Simulation summary

When AgAsO2 in C2/m is calculated with DFT-PBEsol, the mean bond length between the As site and its 5 nearest neighbours is 2.080 angstrom.
We ran PBE+D3(BJ) on As<sub>2</sub>Sb<sub>2</sub>SeTe<sub>5</sub> in Cm and found that its mean bond length between the As site and its 5 nearest neighbours is 2.881 angstrom.
We ran rev-vdW-DF2 on AsMnSe<sub>3</sub> in C2/m and found that its mean bond length between the As site and its 5 nearest neighbours is 2.760 angstrom.